First-principles data

single Ir adatom on Cu(111) with both in-plane lattice constants reduced by 1.5% by r²SCAN+rVV10 => nearest-neighbour distance to Cu at the saddle point for the most facile hop 2.36 Å, adatom z coordinate at the saddle point of the easiest hop, with the clean surface's topmost atom at z = 0 1.82 Å, Bader charge in the transition state (TS) of the easiest hop -0.37 e, abs(m<sub>s</sub>) of the adatom from Hirshfeld partitioning, saddle point of the lowest-barrier hop 1.17 Bohr magnetons